First-principles data

a-InGaZnO4, Ga atom (neighbours O at 1.83, 1.86, 1.86 and 1.88 Å; nearest metal Zn at 3.08 Å; 4.58 Å from the defect) at an O vacancy (charge +1; the missing O was bonded to 1 In and 3 Zn; nearest metals Zn at 1.9 Å, Zn at 2.1 Å, In at 2.1 Å, Zn at 2.5 Å and Ga at 3.3 Å) by DFT-r2SCAN (remark: a learned potential made the glass; it may ionize in a larger cell; this form is never the stable one in HSE06) → l = 0 component of the spin population in the atom's PAW augmentation sphere 0.007 electrons, p-orbital spin population in the atom's PAW sphere 0.005 electrons, spin-up minus spin-down d occupation in the atom's PAW sphere 0.001 electrons